r²SCAN run on YFeGa2 (Cmmm) finished: maximum ρλ over the transport axes = 100 ×10⁻¹⁶ Ω m²
r²SCAN run on Nb3PN (Cmcm) finished: maximum ρλ over the transport axes = 33.8 ×10⁻¹⁶ Ω m²